Simulation summary

Formula; Symmetry; System; Theory; Result
GeSe2; P63mc; on the lattice of SnSe2; r2SCAN+rVV10; "average distance from each atom to its closest neighbor 2.638 angstrom; ⟨d⟩ from the Ge site to its 6 NNs 2.639 angstrom"
TaRhNiLi; I4̄m2, tetragonal; cell parameters taken from TaRhNiCu; r2SCAN; "average distance from each atom to its closest neighbor 2.638 angstrom; ⟨d⟩ from the Li site to its 12 NNs 2.657 angstrom"
WVC₂; R3̄m, rhombohedral; cell parameters taken from WTiC₂; r2SCAN; "average distance from each atom to its closest neighbor 2.157 angstrom; ⟨d⟩ from the V site to its 6 NNs 2.147 angstrom"
Ba₄BiAsO₈; Cmmm, orthorhombic; cell parameters taken from Ba₄BiSbO₈; r2SCAN; "average distance from each atom to its closest neighbor 2.214 angstrom; ⟨d⟩ from the As site to its 6 NNs 1.898 angstrom"
CsMg4PAs2; P4/mmm; +2% biaxial strain in the (100) plane, other dimensions held; r2SCAN; "average distance from each atom to its closest neighbor 2.801 angstrom; min. P–1NN distance 2.759 angstrom; maximum first-shell P–neighbour separation r_max 2.784 angstrom"
Li₄BaSb₂; R3̄m, rhombohedral; cell parameters taken from Li₄BaAs₂; PBEsol; "average distance from each atom to its closest neighbor 2.728 angstrom; ⟨d⟩ from the Sb site to its 7 NNs 2.702 angstrom"
KGaSe₂; I4/mcm, tetragonal; cell parameters taken from KGaPo₂; HSE06; "average distance from each atom to its closest neighbor 2.786 angstrom; ⟨d⟩ from the Se site to its 2 NNs 2.517 angstrom"
TlGaSSe; C2/m, monoclinic; [100] axis strained by +3%, remaining dimensions unchanged; r2SCAN+rVV10; "average distance from each atom to its closest neighbor 2.547 angstrom; min. Se–1NN distance 2.676 angstrom; maximum first-shell Se–neighbour separation r_max 2.830 angstrom"